According to rev-vdW-DF2, the band of the rock of NH2 bonded to Al (mixed with the Al-N stretch of NH2 bonded to Al; 4 modes per cell) at the reacting site after the step N-H* + N-Hf(NH2)3* → (N)2Hf(NH2)2* + NH3 (earlier: HfCl4 binds at N-H and loses Cl as HCl, then NH3 replaces the grafted group's Cl with NH2, releasing HCl (three times)) on AlN(10-10) with all Al on-top sites singly occupied by NH2 and all N on-top sites by H (in-plane cell area of 0.9 nm²) (remark: the product may have lower forms) has a harmonic freq. (intensity-weighted avg.) of 705 cm⁻¹. At the DFT (PBEsol) level, the band of the O-H stretch of OH bonded to Si (one mode per cell) at the reacting site after the step O-Ru(C5H5)* + H2O → O-Ru(OH)* + CpH (earlier: RuCp2 binds at O-H and loses Cp as CpH) on hydroxylated α-cristobalite SiO2(101) (single silanols, 4.9 OH/nm²) (in-plane cell area of 1.6 nm²) (remark: such values missed their lab check in r2SCAN+rVV10; the product may have lower forms) shows a harmonic normal-mode frequency of 3702 cm⁻¹.